{"formula": "S", "sg": "Pbam", "xc": "LDA", "DOS within ~0.2 eV of EF [states/eV per atom]": 0.457, "mean magnitude of the group velocity on the Fermi surface [10⁵ m/s]": 8.145}
{"formula": "Nd2FeO4", "sg": "No. 139", "xc": "PBE", "remark": "doubtful", "DOS within ~0.2 eV of EF [states/eV per atom]": 0.747, "spin polarization near the Fermi level [%]": 46.06}
{"formula": "ZrMoN2", "sg": "P-6m2", "xc": "optB88-vdW", "DOS within ~0.2 eV of EF [states/eV per atom]": 0.429, "mean magnitude of the group velocity on the Fermi surface [10⁵ m/s]": 4.334}
{"formula": "CdHgSTe", "sg": "No. 123", "xc": "PBEsol", "DOS within ~0.2 eV of EF [states/eV per atom]": 0.301, "G_VRH [GPa]": 24.94, "Hill Young's modulus EH [GPa]": 66.62, "elastic stiffness coefficient c11 [GPa]": 102.2, "elastic stiffness coefficient c12 [GPa]": 60.34, "elastic stiffness coefficient c13 [GPa]": 47.73}
{"formula": "Li3Ag3Sn2", "sg": "R3m", "case": "+0.5% uniaxial strain along [1-100]", "xc": "r2SCAN", "DOS within ~0.2 eV of EF [states/eV per atom]": 0.245, "E(ε) − E(0) [meV atom⁻¹]": -0.255, "σ_uniaxial (tensile > 0) [GPa]": -0.285}
{"formula": "TaNbP2", "sg": "No. 123", "xc": "PBE", "remark": "doubtful", "DOS within ~0.2 eV of EF [states/eV per atom]": 0.707, "mean magnitude of the group velocity on the Fermi surface [10⁵ m/s]": 6.129}
{"formula": "Y2GaAs3", "sg": "P-6m2", "xc": "PBEsol", "remark": "doubtful", "DOS within ~0.2 eV of EF [states/eV per atom]": 0.296}
{"formula": "Sr3Hg", "sg": "No. 225", "case": "on the lattice of Sr3In", "xc": "PBE", "DOS within ~0.2 eV of EF [states/eV per atom]": 0.926, "mean magnitude of the group velocity on the Fermi surface [10⁵ m/s]": 2.975}
{"formula": "CoFe", "sg": "No. 187", "xc": "PBEsol", "DOS within ~0.2 eV of EF [states/eV per atom]": 1.737, "mean magnitude of the group velocity on the Fermi surface [10⁵ m/s]": 2.546, "G_VRH [GPa]": 156.6, "Hill Young's modulus EH [GPa]": 401.5, "elastic stiffness coefficient c11 [GPa]": 548.3, "elastic stiffness coefficient c12 [GPa]": 192.0}
{"formula": "TiWCN", "sg": "P3m1", "xc": "PBE", "DOS within ~0.2 eV of EF [states/eV per atom]": 0.318, "mean magnitude of the group velocity on the Fermi surface [10⁵ m/s]": 2.361, "spin polarization near the Fermi level [%]": -12.47, "largest atomic spin magnetic moment [μB]": 0.424}
{"formula": "KLaRu2O6", "sg": "No. 123", "case": "+1.2% shear strain between [110] and [001]", "xc": "PBEsol", "DOS within ~0.2 eV of EF [states/eV per atom]": 0.684, "spin polarization near the Fermi level [%]": 7.21, "E(ε) − E(0) [meV atom⁻¹]": 0.375, "shear stress [GPa]": 0.840}
{"formula": "Mn6O", "sg": "P-31m", "case": "+1% uniaxial strain along [0001]", "xc": "PBE", "DOS within ~0.2 eV of EF [states/eV per atom]": 1.167}
{"formula": "Mo2RuCoSi2", "sg": "Pmmm", "case": "-2.4% biaxial strain in the (001) plane", "xc": "BLYP", "DOS within ~0.2 eV of EF [states/eV per atom]": 0.700}
{"formula": "Hf2N", "sg": "No. 136", "xc": "revPBE", "DOS within ~0.2 eV of EF [states/eV per atom]": 0.414}
{"formula": "Ga2NP", "sg": "P3m1", "case": "-4.5% biaxial strain in the (0001) plane", "xc": "PBE+D4", "DOS within ~0.2 eV of EF [states/eV per atom]": 0.099, "E(ε) − E(0) [meV atom⁻¹]": 49.38, "average in-plane stress (σxx + σyy)/2 (tensile > 0) [GPa]": -12.05}
{"formula": "TePBr", "sg": "No. 187", "xc": "PBE+rVV10L", "DOS within ~0.2 eV of EF [states/eV per atom]": 0.603}
{"formula": "TiS2", "sg": "No. 164", "case": "-2.4% biaxial strain in the (0001) plane", "xc": "PBE+D3(BJ)", "DOS within ~0.2 eV of EF [states/eV per atom]": 0.224, "mean magnitude of the group velocity on the Fermi surface [10⁵ m/s]": 4.006, "E(ε) − E(0) [meV atom⁻¹]": 12.41, "average in-plane stress (σxx + σyy)/2 (tensile > 0) [GPa]": -4.502}
{"formula": "NiTi", "sg": "P21/m", "case": "-1.5% biaxial strain in the (010) plane", "xc": "PBE", "DOS within ~0.2 eV of EF [states/eV per atom]": 0.736, "mean magnitude of the group velocity on the Fermi surface [10⁵ m/s]": 1.941, "E(ε) − E(0) [meV atom⁻¹]": 3.454, "average in-plane stress (σxx + σyy)/2 (tensile > 0) [GPa]": -2.832}
{"formula": "TiNb2Mo5", "sg": "No. 8", "xc": "PBE", "DOS within ~0.2 eV of EF [states/eV per atom]": 0.693}
{"formula": "Ta2PtNiSi4", "sg": "Pm", "xc": "PBEsol", "DOS within ~0.2 eV of EF [states/eV per atom]": 0.505}
{"formula": "PtNi3AuZn3", "sg": "No. 115", "xc": "PBE", "remark": "doubtful: the average over energy may be far from the value at the Fermi level itself, and can even change the other way", "DOS within ~0.2 eV of EF [states/eV per atom]": 0.665}
{"formula": "GaAlNP", "sg": "Pmm2", "xc": "rSCAN", "remark": "doubtful", "DOS within ~0.2 eV of EF [states/eV per atom]": 0.017}
{"formula": "NbWMo", "sg": "P3m1", "xc": "PBEsol", "remark": "doubtful: the average over energy may be far from the value at the Fermi level itself, and can even change the other way", "DOS within ~0.2 eV of EF [states/eV per atom]": 0.489}
{"formula": "MoSi4C5", "sg": "No. 156", "case": "-1.5% uniaxial strain along [0001]", "xc": "PW91", "DOS within ~0.2 eV of EF [states/eV per atom]": 0.142}